Simulation summary

| Formula | Space group | System | Method | Remark | Calculated band gap E$_{g}$ [eV] |
|---|---|---|---|---|---|
| trigonal Mg$_{6}$Ir$_{2}$Rh | P-3m1 | - | HSEsol | - | 0.00 |
| tetragonal RuIrAu$_{2}$ | I-4m2 | - | r2SCAN | - | 0.00 |
| cubic ScMnNiPt | F-43m | - | HSE06 | - | 0.00 |
| tetragonal V$_{2}$MoRh | P4/mmm | - | HSE12s | - | 0.00 |
| monoclinic ordered Cd$_{0.5}$Mg$_{0.5}$S$_{0.5}$Se$_{0.5}$ | Cm | - | M11-L | - | 2.23 |
| Ga2AlSb3 | Pmm2 | - | r2SCAN+rVV10 | - | 0.67 |
| trigonal Mo$_{3}$STe$_{5}$ | P3m1 | - | rVV10 | - | 0.00 |
| alpha-CO | - | under 1.5 GPa | HSE06+D3 | - | 7.61 |
| monoclinic PdGeTe$_{4}$ | P2/m | - | r2SCAN+rVV10 | - | 0.00 |
| Sn2CdS2Se | P3m1 | - | LDA | - | 0.00 |
| InAl2Ga4P4Sb3 | Cm | - | DD-r2SCANH | - | 0.85 |
| rhombohedral Hf$_{2}$GaN | R3m | under 2.5 GPa | HSE06 | - | 0.00 |
| monoclinic AsH | Cm | - | HSEsol | - | 0.72 |
| RuLaBa2O6 | R-3 | ε_[0001] = +1%, uniaxial | B1WC | not the ground state | 1.89 |
| orthorhombic AlB$_{2}$As$_{3}$ | Imm2 | - | DSH | - | 1.16 |
| monoclinic CaCd$_{2}$Ga$_{2}$N$_{4}$ | Cm | lattice fixed to that of CaMg$_{2}$Ga$_{2}$N$_{4}$ | evGW@r2SCAN | - | 1.65 |
| rhombohedral SrMgC$_{2}$O$_{6}$ | R-3 | (0001) plane strained biaxially by +1% | r2SCAN+D3(BJ) | - | 5.74 |
| monoclinic Rb$_{2}$SnCd$_{2}$Te$_{4}$ | C2/m | - | HSE06 | - | 1.50 |
| monoclinic NiPdAg$_{2}$O$_{4}$ | P2/m | (001) plane strained biaxially by +2% | PBE0 | - | 2.39 |
| ScGe2GaSeS4 | Cm | on the lattice of ScGe2SbSeS4 | HSE06 | - | 0.68 |
| hexagonal InSnSb | P6$_{3}$mc | - | HSE06 | - | 0.00 |
| orthorhombic ordered In$_{0.2}$Al$_{0.8}$P$_{0.6}$As$_{0.4}$ | Imm2 | (001)-plane biaxial strain: -3.6%, cell clamped out of plane | HSE06 | - | 1.90 |
| trigonal ordered Mg$_{0.25}$Cd$_{0.25}$Zn$_{0.5}$Te | P3m1 | - | B3PW91 | - | 2.11 |
| HfAuZn4 | P6/mmm | - | HSE06 | - | 0.00 |